{"compound": "tetragonal TiSiSb(1 0 0)", "space_group": "P4/nmm, #129", "system": "10.8 Å film", "method": "DFT (LDA)", "remark": "doubtful: it includes the strain energy of another functional's geometry", "γ_surf [J m⁻²]": 1.7}
{"compound": "tetragonal Ni₆InSn", "space_group": "P4/mmm, #123", "system": "neutral missing nickel atom (v(Ni)) (next to 8 Ni and 4 Sn), 32-atom cell, from the pure elements", "method": "PET-OMat-S (machine-learned potential)", "ΔEf [eV]": 0.9}
{"compound": "SrVZnF6", "space_group": "P312", "system": "(11-20) surface, 10.8 Å film", "method": "DFT-r2SCAN", "γ_surf [J m⁻²]": 0.7}
{"compound": "Ni7GaP2", "space_group": "I4/mmm", "method": "MACE-MPA-0 (machine-learned potential)", "ΔHf [eV atom⁻¹]": -0.5}
{"compound": "NbNi2", "space_group": "Fd-3m", "system": "Au substituting for Ni, 1 in 16", "method": "DFT-r2SCAN", "electronic density of states near the Fermi level (within about 0.4 eV) [states/eV per atom]": 0.949, "spin polarization near the Fermi level [%]": 7.75, "total magnetic moment per cell [μ_B]": 11.19, "maximum spin magnetic moment on a single atom [μ_B]": 0.652}
{"compound": "rhombohedral Pt₅Pd₃", "space_group": "R-3m, #166", "system": "nickel-for-palladium substitution (Ni(Pd)), 1 in 12", "method": "DFT-PBEsol", "electronic density of states near the Fermi level (within about 0.4 eV) [states/eV per atom]": 1.560, "spin polarization near the Fermi level [%]": -6.35, "maximum spin magnetic moment on a single atom [μ_B]": 0.906}
{"compound": "rhombohedral Mg₅Bi", "space_group": "R32, #155", "method": "HSE03", "theoretical energy gap [eV]": 0.0}
{"compound": "monoclinic W₅Mo₄(1 0 0)", "space_group": "C2/m, #12", "system": "9.4 Å film", "method": "DFT-r2SCAN", "work function [eV]": 4.0}
{"compound": "BaSrSi", "space_group": "Pnma", "method": "revPBE0", "theoretical energy gap [eV]": 1.0}
{"compound": "tetragonal YAlSn₂", "space_group": "P4/mmm, #123", "method": "AM05", "electronic density of states near the Fermi level (within about 0.4 eV) [states/eV per atom]": 0.462}
{"compound": "tetragonal Hf₃Se₂", "space_group": "I4/mmm, #139", "system": "2D slab, 1 layer", "method": "rVV10", "cleavage energy Ecl [J m⁻²]": 0.6}
{"compound": "trigonal W₃MoSe₂Te₆", "space_group": "P3m1, #156", "system": "neutral missing selenium atom (v(Se)) (site 1 of 2), 36-atom cell, from the pure elements", "method": "PET-OMat-S (machine-learned potential)", "remark": "doubtful: it includes the strain energy of another functional's geometry", "ΔEf [eV]": 3.4}
{"compound": "monoclinic Al₅As₄Sb", "space_group": "Cm, #8", "system": "neutral missing aluminum atom (v(Al)) (site 5 of 5), 50-atom cell", "method": "DFT-HSE06", "theoretical energy gap between occupied and unoccupied states [eV]": 0.000}
{"compound": "B2 CoGa", "space_group": "Pm-3m", "method": "DFT-PBEsol", "electronic density of states near the Fermi level (within about 0.4 eV) [states/eV per atom]": 0.629}
{"compound": "orthorhombic Cu₂BiSbS₂F₄", "space_group": "Amm2, #38", "method": "N12-SX", "theoretical energy gap [eV]": 3.1}
{"compound": "LaCoC2", "space_group": "Cc", "system": "(010) surface, 10.8 Å film", "method": "r2SCAN+rVV10", "γ_surf [J m⁻²]": 1.6}
{"compound": "Ba2NiGe", "space_group": "R3m", "method": "DFT-PBEsol", "bulk modulus K [GPa]": 16}
{"compound": "monoclinic Pd₃Ag₈(1 0 0)", "space_group": "C2/m, #12", "system": "8.6 Å film", "method": "DFT-r2SCAN", "work function [eV]": 4.3}
{"compound": "trigonal ScPd₂In₂", "space_group": "P-3m1, #164", "system": "neutral missing indium atom (v(In)), 30-atom cell", "method": "DFT-r2SCAN", "electronic density of states near the Fermi level (within about 0.4 eV) [states/eV per atom]": 0.412}
{"compound": "stishovite (silicon dioxide)", "space_group": "P4₂/mnm, #136", "system": "sodium-for-silicon substitution (Na(Si)), 1 in 16", "method": "r2SCAN+D3(BJ)", "remark": "doubtful: the moment doesn't fit the electron count, so bands are partly filled on this k-mesh", "total magnetic moment per cell [μ_B]": 2.33, "maximum spin magnetic moment on a single atom [μ_B]": 0.275}
{"compound": "tetragonal Cs₃PdH₅", "space_group": "P4/mbm, #127", "system": "neutral missing hydrogen atom (v(H)) (1-fold site), 36-atom cell, from the pure elements", "method": "DFT-PBEsol", "ΔEf [eV]": 1.2}
{"compound": "CaAg2In", "space_group": "Fm-3m", "system": "(110) surface, 7.3 Å film", "method": "PET-OMAD-S (machine-learned potential)", "γ_surf [J m⁻²]": 0.7}
{"compound": "monoclinic WMo₂S₄Te₂", "space_group": "Cm, #8", "method": "HISS+SOC", "theoretical energy gap [eV]": 1.3}
{"compound": "AcCoOsO6", "space_group": "P312", "system": "neutral O vacancy, 27-atom cell", "method": "DFT-HSE06", "electronic density of states near the Fermi level (within about 0.4 eV) [states/eV per atom]": 0.018, "total magnetic moment per cell [μ_B]": 8, "maximum spin magnetic moment on a single atom [μ_B]": 1.646}
{"compound": "beta1-Cu3Al", "space_group": "Fm-3m", "method": "HSE12s", "electronic density of states near the Fermi level (within about 0.4 eV) [states/eV per atom]": 0.224}
{"compound": "tetragonal VIr₂Co", "space_group": "P4/mmm, #123", "system": "neutral iridium on the vanadium site (Ir(V)), 32-atom cell", "method": "DFT-r2SCAN", "average outward breathing displacement of the defect's nearest neighbours [Å]": 0.014, "maximum host-atom displacement Δr_max [Å]": 0.035}
{"compound": "triclinic TaNb₃O₁₀", "space_group": "P1, #1", "method": "HISS", "theoretical widest band gap in the vicinity of the Fermi level [eV]": 4.556, "theoretical energy gap between occupied and unoccupied states [eV]": 4.556}
{"compound": "In2AsPS2", "space_group": "Pm", "method": "DFT-PBEsol", "theoretical energy gap [eV]": 0.0}
{"compound": "tetragonal YTiGe", "space_group": "I4/mmm, #139", "method": "DFT-HSE06", "electronic density of states near the Fermi level (within about 0.2 eV) [states/eV per atom]": 0.314, "spin polarization near the Fermi level [%]": 58.07, "maximum spin magnetic moment on a single atom [μ_B]": 1.165}
{"compound": "V12Ga3Sn", "space_group": "Pmmm", "method": "DFT-r2SCAN", "electronic density of states near the Fermi level (within about 0.4 eV) [states/eV per atom]": 1.282}
{"compound": "trigonal PtSeTe", "space_group": "P-3m1, #164", "system": "2D slab, 2 layers", "method": "rev-vdW-DF2", "average nearest-neighbour interatomic distance [Å]": 2.621, "thickness excluding van der Waals radii [Å]": 18.33, "average layer spacing d_avg [Å]": 10.28}
{"compound": "rhombohedral strontium diiodide", "space_group": "R-3m, #166", "method": "rVV10", "theoretical energy gap [eV]": 3.4}